Formula & Space group & System & Theory & Remark & Result \\
\hline
reaction WClBr3⁺(g) → WBr3(g) + Cl⁺(g) & - & - & ωB97M-V//ωB97X-D3(BJ) & not checked against measurements & dissociation energy at 0 K 8.77 eV \\
gas-phase reaction GaH2(NHtBu) → GaH + tBuNH2 & - & - & CCSD(T)//PBE0-D3(BJ) & not checked against measurements & reaction enthalpy at 298 K 113.2 kJ/mol \\
diamond cubic Si & Fd$\bar{3}$m & substitutional Ir impurity ($\mathrm{Ir_{Si}}$) & DD-RSH-CAM & unreliable, as a larger cell changes the relaxation energy greatly & mean phonon energy (hole capture at charge 0) 36 meV \\
Mo$_2$N & I4$_1$/amd & free-standing 0.79 nm thick (001) film, 12 atomic layers, 300 K, current along the more conductive in-plane <100> axis & PBEsol on rescaled r²SCAN geometries & not checked against measurements & ballistic conductance per width (Fermi level shifted by -0.2 eV) 8.30 G₀/nm; ballistic conductance per width (Fermi level shifted by -0.1 eV) 8.15 G₀/nm; ballistic conductance per width (Fermi level shifted by +0.1 eV) 7.34 G₀/nm; ballistic conductance per width (Fermi level shifted by +0.2 eV) 7.56 G₀/nm \\
O$_2$_ads → 2 O_ads on Ir(111) (CH$_2$CHCH$_2$ precoverage = 1.9 nm⁻²) & - & 1.03 nm² cell & rev-vdW-DF2 & this method missed its lab check on clean surfaces' barriers; any barrier to entering the layer is left out & energy of the transition state relative to the gas-phase reactant -1.66 eV \\
amorphous HfO2 on amorphous Al2O3 & - & mean line of the regular Hf atoms inside the amorphous HfO2 in a stack & r²SCAN ΔSCF on HSE06 geometries & one small model of the interface & difference of the Hf 4f binding energy from that of gaseous HfF4 (the solid's counted from the valence band maximum of amorphous HfO2, and the gas's from the vacuum level) -10.76 eV \\
protonolysis reaction TiI4 + (CH3)2NNH2 → Ti(CH3N(CH3)NH)I3 + HI in the gas phase & - & - & ωB97X-D3(BJ) & - & activation entropy at 298 K and 1 bar (from separated reactants, singlet path) -183.6 J/(mol K); zero-point contribution to the activation enthalpy (from separated reactants, singlet path) 1.0 kJ/mol \\
Al(N(CH3)2)2(Me-amd) adsorbed on Al-terminated RuAl(100) & - & Me-amd: N,N'-dimethylacetamidinate & detailed balance with unit sticking on optB88-vdW//rev-vdW-DF2 & the same calculation in rev-vdW-DF2 missed its lab check on binding energies & log10 of the desorption rate constant in s⁻¹ (200 °C) -7.0; log10 of the desorption rate constant in s⁻¹ (300 °C) -1.6; log10 of the desorption rate constant in s⁻¹ (400 °C) 2.2 \\
a free-standing (11-20) film of 10 cation layers cut from wurtzite (P63mc) AlN & - & with 1 HF taken up on each face per 27 Å² cell & LDA on r²SCAN+rVV10 geometries & not checked against measurements; sensitive to the arrangement of H & magnitude of the difference between its faces' vacuum levels 0.01 eV \\
e + TaH$_2$Cl$_2$ → H + TaHCl$_2$+ + 2e (dissociative ionization, gas phase) & - & - & B2GP-PLYP-D3(BJ)//ωB97X-D3(BJ) & not checked against measurements & thermochemical threshold energy at 0 K 10.69 eV \\
P-doped 2H-MoS$_2$ (P63/mmc) with 2.08% of S sites substituted (7.7×10²⁰ cm⁻³) & - & bulk layered crystal, periodic array of neutral dopants, at the undoped r2SCAN+rVV10 lattice, no spin-orbit coupling & LAK on r²SCAN+rVV10 geometries & the same calculation in HSE06 missed its lab check & optical effective mass of the holes 0.887 m_e; unscreened plasma energy 1.09 eV \\
OsAl & Pm$\bar{3}$m & Cl diffusing interstitially, under 1 bar each of HCl and H2, as if the solution stayed dilute and no compound formed & r²SCAN + harmonic transition-state theory & not checked against measurements; the small cell strains the saddle, raising its energy; the barrier differs much at the rougher settings that chose the path & log10 of the permeability in atoms/(m s) (100 °C) -91.0; log10 of the permeability in atoms/(m s) (400 °C) -42.8; log10 of the permeability in atoms/(m s) (800 °C) -20.3 \\
Cu3Al & Pmmn & stoichiometric crystal, with the a axis shorter than b & r²SCAN + transition-state theory with r²SCAN vibrations & this method missed its lab check on diffusion in compounds; leaves out a mechanism that could be faster; a lower path may exist & Arrhenius activation energy at 300 °C of the net-transport (not tracer) diffusivity of whole formula units (along b) 2.15 eV; log10 of the net-transport (not tracer) diffusivity of whole formula units in cm²/s at 100 °C (along b) -30.0; log10 of the net-transport (not tracer) diffusivity of whole formula units in cm²/s at 300 °C (along b) -19.8; log10 of the net-transport (not tracer) diffusivity of whole formula units in cm²/s at 400 °C (along b) -17.0; prefactor of the net-transport (not tracer) diffusivity of whole formula units (along b) 0.1 cm²/s; activation volume of the net-transport (not tracer) diffusivity of whole formula units (along b) 0.89 atomic volumes \\
low-density amorphous InGaZnO$_4$ (5.53 g/cm³) & - & Ga atom (bonded to 4 O; 3.08 Å from the defect) at interstitial H (charge -1; as H on metal; nearest metals Zn at 1.7 Å, Ga at 1.8 Å, Zn at 2.2 Å, Ga at 2.9 Å and Ga at 3.1 Å) & DFT-r2SCAN & not checked against measurements; a learned potential made the glass; usually not the lowest form at this charge; without the cell's charged background, about 0.2 eV higher per unit of positive charge; with the core hole its sign may differ & initial-state Ga 1s binding-energy shift (relative to its element's mean in the defect-free film) -0.06 eV; initial-state Ga 1s binding-energy shift (relative to the same atom without the defect) -0.08 eV \\
W(CH$_3$)Br* → WBr* + CH$_3$* on W(110) & - & - & r²SCAN+rVV10//rev-vdW-DF2 & this method puts whole depositions too far uphill & reaction energy (each species adsorbed separately) 0.07 eV \\
CH$_3$CH surface species on a TaSi$_2$(10$\bar{1}$2) slab with silicon termination & - & - & rev-vdW-DF2 & - & net Bader charge on the adsorbate -1.03 e; work function change on adsorption (one adsorbate per 1.53 nm²) -0.13 eV; highest harmonic wavenumber of the adsorbate 2978 cm-1 \\